Computed values

formula	symmetry	theory	E$_{form}$ [eV per atom]
Hf$_{2}$Sc$_{2}$O$_{7}$	No. 12	r2SCAN	-3.66
PuScK$_{2}$S$_{4}$	No. 10	r²SCAN+rVV10	-1.99
SnCaBaBr$_{6}$	No. 102	r²SCAN+rVV10	-1.81
Al$_{2}$CaSi$_{2}$	No. 164	r2SCAN	-0.36
ordered K0.5Li0.5PuCl4	P2/m	r²SCAN+U	-2.31
Cu$_{2}$KCs$_{2}$Br$_{6}$	No. 12	r²SCAN+rVV10	-1.26
ZrInS$_{2}$	No. 164	r2SCAN	-1.31
AuCu$_{2}$Ca$_{8}$	No. 8	r2SCAN	-0.13